Computed values

Within r²SCAN+rVV10//rev-vdW-DF2, Rh<sub>7</sub>B<sub>3</sub> (P6<sub>3</sub>mc) (remark: not checked against measurements) is found to have a harmonic formation enthalpy at 298 K of -0.274 eV/atom.